rev-vdW-DF2 gives CHCHC* → C<sub>2</sub>H<sub>2</sub>* + C* on Pt(111) (remark: this method missed its lab check) an E<sub>TS</sub> − E<sub>IS</sub>, with the adsorbed reactant as initial state of 1.31 eV.
CCSD(T)//ωB97X-D3(BJ) predicts that F atom loss from gaseous CF<sub>2</sub>BrCF<sub>2</sub>Br to form CF<sub>2</sub>BrCFBr (parent molecule: 1,2-dibromotetrafluoroethane) (remark: not checked against measurements) has a BDE at 0 K of 4.89 eV.
PBEsol predicts that perovskite-type BaSnO<sub>3</sub> ((001) film at +1% biaxial strain, space group Fmmm, pseudocubic axes a ≤ b) (remark: not checked against measurements; its symmetry isn't settled) has a cell length a of 4.164 Å, a length of lattice vector b of 4.164 Å, a unit-cell dimension c of 4.094 Å, a V/f.u. of 70.97 Å³ and an avg. ∠M–X–M (X = anion linking MX₆ octahedra) of 174.4 °.
r2SCAN+rVV10 predicts that one Kr atom in amorphous SiO2 of low density (at one cell's bottleneck, in a ring of 8 Si and 8 O atoms, centred 2.72 Å from the nearest atom of the undisturbed glass, closest contact Kr to O 2.95 Å) (remark: the glass is a bond-switching model) has a length of the activated jump of 5.4 Å, a largest net host-atom displacement for the hop across the barrier of 0.1 Å, an E<sub>TS</sub> − E(shallower site) for that single hop at coarser settings of 0.43 eV and an E<sub>m</sub> of that single hop from its lower-energy site (coarser settings) of 0.45 eV.